compound; space group; system; method; computed energy gap [eV]; observed
WSi2C3 (100) surface; Imm2; 6.1 Å film; HSE06; 0.00; -
Rh2As2TeSe; P2_1; -; AM05; 0.47; -
Ti4Pd4Zn; I4/mmm; -; HSE06; 0.00; -
LaNiGe; P6_3/mmc; -; HSE06; 0.00; -
PtPd5 (100) surface; C2/m; 9.0 Å film; HSE06; 0.00; -
Sc3Pd2 (110) surface; P4/mmm; 4.6 Å film; r2SCAN; 0.00; -
antifluorite Mg2C; -; -; WC; 0.71; -
Ga2Se5; C2/m; -; HSE06+D3; 1.97; -
YSc2Al2N5; C2/m; -; PBE0; 2.61; -
VO2(R); -; (001) slab, 4.2 Å film; LDA; 0.00; bulk VO2 (monoclinic M1, P21/c): band gap = 0.7 eV (approximate, insulating phase below 68 C)
Au2Cl3F; C2; -; optB88-vdW; 0.23; -
LaRu2B2; Fddd; -; HSE06; 0.00; -
ScPb2; P21/m; -; HSE06; 0.00; -
TaW2Mo4; Cm; -; HSE06; 0.00; -
Ag2Te3; Immm; -; HISS; 0.00; -
MgAg2SiS4; I-42m; -; HSEsol; 2.50; -